Computed values

crystal & system & lab value & method & result \\
\hline
Ni$_6$Sc$_2$Si & (0001) surface slab, about 11 Å thick (on the ordered crystal's own axes), with Pt for the outermost Ni & - & rev-vdW-DF2 & density of states within about 0.2 eV of the Fermi energy 0.460 states/eV per atom \\
2H-YCuO2 & manganese substitutional on yttrium, site fraction 1/8 & undoped YCuO2 (phase not stated): optical gap 3.5 eV & HSEsol & calculated largest energy gap near the Fermi level 1.938 eV; calculated E$_{gap}$ (HOMO-LUMO) 1.610 eV; total magnetic moment per cell 4 μB; maximum site-projected spin moment 3.869 μB \\